Calculated properties

| Compound | Symmetry | Case | Method | Remark | Result |
|---|---|---|---|---|---|
| α-cristobalite SiO2(101) with 4.9 Cl per nm² | - | etch step (*O)3SiCl + HF(g) + HF(g) → (*O)2SiClF + *OH + HF(g) (HF breaking the Si-O back bond, with a second HF as the proton's relay), 1.63 nm² cell | HSE06-D3(BJ)//r²SCAN+rVV10 with a CCSD(T) cluster correction | not checked against measurements; a better way to the gas may need less | desorption energy E$_{des}$ of the volatile product 0.15 eV |
| pristine Al(111) slab | - | band of the symmetric C-H stretch of CH3 bonded to Al (one mode per cell) at the reacting site after the step SiMe3* → SiMe2* + Me* (earlier: SiMe3(NMe2) dissociates at its bond to NMe2), simulation cell of 1.1 nm² | GGA-PBEsol | not checked against measurements; the product may have lower forms | IR intensity per cell with the field normal to the surface 7.2 km/mol |
| amorphous indium gallium zinc oxide with an atomic ratio of In:Ga:Zn = 3:1:1 | - | O atom (bonded to 3 In and 1 Zn at 1.93 to 2.22 Å), defect-free quenched configuration #5 | r²SCAN | such values missed their lab check; a learned potential made the glass | C_Q (e²qQ/h) of ¹⁷O -2.13 MHz; electric field gradient asymmetry parameter 0.40 |
| amorphous In-Ga-Zn oxide (In:Ga:Zn = 1:1:2) | - | O atom (bonded to 1 In and 3 Zn; 3.79 Å from the defect) at interstitial H (charge -1; as a hydroxyl; nearest metals Ga at 2.3 Å, Zn at 2.4 Å, In at 3.0 Å, Ga at 3.1 Å and In at 3.1 Å) | LAK on r²SCAN geometries | such values missed their lab check; a learned potential made the glass; it may ionize in a larger cell; metals trap two of the electrons, and in HSE06 such forms are almost never as stable as charge +1 | C_Q (e²qQ/h) of ¹⁷O 2.30 MHz |
| SiH$_{3}$Cl* on Co/Si-terminated CoSi(100) precovered with 8.5 Cl*/nm² | - | A = 1.17 nm² | r²SCAN+rVV10//rev-vdW-DF2 | the same calculation in rev-vdW-DF2 missed its lab check on clean surfaces; the surface itself rearranges; an adsorbed state may be short-lived; the slab's lower magnetic state isn't used | adsorption energy (negative values indicate binding) -0.28 eV |
| Al diffusion along the Σ5(210)[001] STGB in fcc Ir | - | - | r²SCAN | this method missed its lab check | Q along [001] (formation + migration) 2.57 eV; Q along [1$\bar{2}$0] (formation + migration) 3.22 eV; activation energy difference relative to bulk diffusion, along the easiest direction -1.53 eV; lowest grain-boundary diffusion activation energy relative to bulk, including the segregation energy -1.94 eV |
| hydroxylated HfO$_{2}$($\bar{1}$11) of the monoclinic phase, with 2.3 terminal and 2.3 bridging OH groups per nm² | - | reaction O-H* + Ge2H6 → O-GeH3* + GeH4 (first ligand exchange; GeH3 = germyl), simulation cell of area 1.31 nm² | RPBE//r²SCAN+rVV10 | not checked against measurements | energy of adsorption of the unreacted species (exothermic taken as negative) 0.26 eV; E(separated products) − E(separated reactants) 0.35 eV; relative energy of the adsorbed product state before desorption (separated reactants = 0) 0.59 eV; E$_{des}$ of the gas-phase product -0.24 eV |
| beta-Ga2O3 | C2/m | Zr on Ga's site next to a vacancy of O, on the Ga site with 6 O neighbours at a mean 2.00 Å and the O site with 3 Ga neighbours at a mean 1.87 Å, net spin 0 μB at charge +1 and 1 μB at charge 0 | r²SCAN + one-dimensional multiphonon theory with HSE06 coupling | the pair isn't bound at some charges; one charge would lose its carrier to a band; other routes probably dominate; such values missed their lab check badly, and real capture can be far faster | direct multiphonon-emission cross section for conduction-band electron capture at 300 K, q = +1 2.3e-24 cm² |
| reaction HfF4(g) → HfF4(s) | - | - | optB88-vdW//rev-vdW-DF2 | this method missed its lab check, putting depositions too far uphill | ZPE-uncorrected reaction energy (electronic energies only) -2.29 eV; Gibbs reaction energy at 200 °C, all gases at 1 bar each -1.21 eV; Gibbs reaction energy at 300 °C, all gases at 1 bar each -1.00 eV; Gibbs reaction energy at 400 °C, all gases at 1 bar each -0.80 eV |
| W(NtBu)2(NMe2)2 adsorbed on bare In0.5Ga0.5As(110) | - | molecular adsorption, coverage 0.51 nm⁻² | HSE06-D3//r²SCAN+rVV10 | the same calculation in r2SCAN+rVV10 missed its lab check; the alloy is an ordered stand-in | E$_{ads}$ (negative for stable adsorption) -1.74 eV |
| a shorted capacitor of wurtzite ZnO (0001) between Mo-ended MoN(0001) electrodes | - | 8 cation planes thick, NiAs-type MoN strained to fit the film, single domain, at the interface that the polarization points away from | r²SCAN+rVV10 | not checked against measurements; an interface reacted | film–electrode spacing, measured from the outermost cations to the first electrode plane 2.75 Å; interface-plane rumpling on the electrode side 0.08 Å; Bader charge per unit area of the electrode half nearer the interface 7.64 e/nm²; Bader atomic charge averaged over the film's outermost O atoms -1.18 e; maximum protrusion of film oxygen beyond the film's outermost cations 1.48 Å |
| zincite (ZnO) | - | B$_\text{i}$ defect, in the q = +3 charge state | HSE06 | - | shortest B–O distance among the neighbors of B and of its initial site 1.38 Å; boron–oxygen separation (2nd–3rd closest O atoms neighbouring B or its initial position) 1.39 Å; shortest B–Zn distance among the neighbors of B and of its initial site 2.27 Å; distance r(B–Zn) to the 2nd nearest of the Zn atoms adjacent to B or to its site before relaxation 2.49 Å; d(B–Zn) for the 3rd closest Zn neighboring B or its starting site 2.62 Å |
| Mo | Im-3m | cleavage through a sheet of Hf on Mo sites in the (100) plane, 2.52 Hf per nm² or 1 per 4 primitive cells of the plane, neutral cell, cut between atomic planes 1.58 Å apart | RPBE on rescaled r²SCAN geometries | not checked against measurements; may be of another magnetic state | relaxed work of separation W$_{sep}$ (both surfaces combined) 5.69 J/m2 |
| reaction Al(N(CH3)2)2(acac)* → Al(N(CH3)2)2* + acac* on Al/Cu-terminated θ-CuAl2(101) | - | acac: acetylacetonate | harmonic transition-state theory on optB88-vdW//rev-vdW-DF2 | the same calculation in rev-vdW-DF2 missed its lab check on barriers; the surface itself rearranges | log₁₀ of the forward rate constant k$_{f}$ (s⁻¹) at 200 °C 5.6; log₁₀ of the forward rate constant k$_{f}$ (s⁻¹) at 300 °C 7.0; log₁₀ of the forward rate constant k$_{f}$ (s⁻¹) at 400 °C 7.9; lg(k$_{rev}$/s⁻¹) at 300 °C, site-normalised, unit coverages 11.2; log10 of the reactive sticking probability at 300 °C 0.0 |
| pristine Si$_{0.5}$Ge$_{0.5}$(100) with buckled dimers in a p(2×2) arrangement | - | C atom (bonded to H, 2 C and O) of intact adsorbed iPrOH, adsorption density 0.82 nm⁻² | HSE06 ΔSCF on r²SCAN+rVV10 geometries | not checked against measurements; one random arrangement of the alloy; less sure, as electrons probably drifted into a level that the hole pulls down | C 1s BE shift referenced to C bonded to H, O and 2 C in gas-phase iPrOH -0.06 eV |
| product complex of the gas-phase ligand exchange V(N(CH3)2)4 + AlCl3 → V(N(CH3)2)3Cl + Al(N(CH3)2)Cl2 | - | doublet state | ωB97X-D3(BJ) | - | ΔS(298 K, 1 bar) relative to separated reactants -213.2 J/(mol K); additional inter-reactant N–Al bond distance 1.88 Å; Mayer bond order of the extra nitrogen–aluminum bond connecting the two reactant fragments 0.74; Hirshfeld charge of the first reactant fragment 0.33 e; summed atomic spin populations Σρ_spin of the reactant 1 fragment 0.97 |
| Pt impurity at the coincidence-matched Cu(111)/bilayer-graphene heterointerface | - | solute coverage of one atom per 0.66 nm², surface unit cells matched 12:13, relative rotation 16.1°, -1.5% and -1.5% strain on graphene | r²SCAN+rVV10 | not checked against measurements; an idealized interface, with no sites tried inside the graphene | free-surface segregation energy from a substitutional site in bulk Cu (negative if bound) (solute on the graphene fracture surface) 4.98 eV |
| unsupported (110) slab of rutile GeO$_{2}$ (space group P42/mnm) containing 4 cation layers | - | 2×1 supercell, 2 HCl adsorbed on each surface per 36 Å² cell | LDA on r²SCAN+rVV10 geometries | not checked against measurements | γ$_{surf}$ (mean of both faces, relative to the crystal and free HCl at 0 K) -0.17 J/m2; energy with respect to bulk rutile (P42/mnm) and gas-phase HCl at 0 K -48.1 meV per cation; ΔE per adsorbed HCl with respect to the clean film (negative when adsorption is favored) -1.619 eV |
| SiC | P6$_{3}$mc, hexagonal | Al on the Si sublattice at the C-terminated core of the Frank partial dislocation of vacancy character, 4H polytype, b = 1/4[0001], line direction ⟨11-20⟩, fault plane (0001), lowest-energy core found, one defect every 12.3 Å along the line | r²SCAN | - | distance between aluminum and its closest atom in the bulk, charge -1 1.97 Å; Lowdin charge of Al, bulk defect in charge state -1 0.83 e |
| amorphous In-Ga-O with In:Ga = 3:1 | - | O atom (bonded to 3 In and 1 Ga; 3.93 Å from the defect) at an O vacancy holding one H (charge +1; as H on metal; the missing O was bonded to 3 In and 1 Ga; nearest metals In at 2.0 Å, In at 2.1 Å, Ga at 2.1 Å, In at 2.7 Å and Ga at 3.7 Å) | HSE06 on r²SCAN geometries | such values missed their lab check; a learned potential made the glass | C_Q (e²qQ/h) of ¹⁷O -2.39 MHz |
| the reaction W(CH3)6(g) + 6 O2(g) → W(s) + 6 CO2(g) + 9 H2(g) | - | - | r²SCAN+rVV10//rev-vdW-DF2 | this method missed its lab check, putting depositions too far uphill | ZPE-uncorrected reaction energy (electronic energies only) -23.36 eV; Gibbs reaction energy at 200 °C, all gases at 1 bar each -28.85 eV; Gibbs reaction energy at 300 °C, all gases at 1 bar each -29.73 eV; Gibbs reaction energy at 400 °C, all gases at 1 bar each -30.62 eV |
| bare GaN (10$\bar{1}$0) substrate | - | Cl atom (in AlCl2; bonded to Al) of reacted AlCl3 (split into AlCl2 (on Ga and N) and Cl (on Ga)), adsorption density 1.01 nm⁻² | HSE06 ΔSCF on r²SCAN+rVV10 geometries | not checked against measurements; other products may be lower | chemical shift ΔE$_{b}$ of the chlorine 2p3/2 binding energy relative to chlorine bonded to aluminum in AlCl$_{3}$ vapour -2.05 eV |
| amorphous In-Zn-O with In:Zn = 1:2 | - | O atom (bonded to 4 Zn at 1.96 to 2.09 Å), defect-free quenched configuration #5 | HSE06 on r²SCAN geometries | such values missed their lab check; a learned potential made the glass | C_Q (e²qQ/h) of ¹⁷O 2.24 MHz |
| amorphous LaAlO3 | - | one He atom, at one cell's bottleneck, in a ring of 3 Al, 1 La and 4 O atoms, centred 2.04 Å from the nearest atom of the undisturbed glass, closest contact He to O 2.20 Å | r²SCAN+rVV10 | not checked against measurements; a learned potential made the glass | permeation barrier (highest point on the lowest-barrier path through the glass, relative to the free gas) 1.08 eV; ZPVE contribution to the permeation energy barrier 0.08 eV |